First-principles data

When HfTiN₂S [I4mm] is calculated with AM05, the hole effective mass (harmonic mean over directions) is 0.460 m_0, the Hill shear modulus is 21.84 GPa, the Hill-averaged Young's modulus is 62.18 GPa, the elastic stiffness constant C11 is 175.4 GPa and the elastic stiffness constant C12 is 119.2 GPa.

We ran r²SCAN on Hf₂MnFeRu₄ [I4/mmm] and found that its crystal density is 11.97 g/cm^3, its average nearest-neighbor distance is 2.699 Å, its unit cell dimension a is 6.173 Å, its length of lattice vector c is 6.351 Å and its mean distance d_avg of the 8 nearest atoms from the Hf site is 2.699 Å.

When ZrTiZn [I4mm] is calculated with GGA-PBEsol, the formation energy from the elements is -0.15 eV per atom.

We ran evGW0@PBEsol on MgAl2TiO6 [R3] (-1.2% uniaxial strain along [0001]) and found that its theoretical min. direct gap is 6.677 eV.